Calculated properties

GeSi (R-3m), neutral Ge vacancy by r²SCAN → total magnetic moment change ΔM upon vacancy formation 0.25 μ_B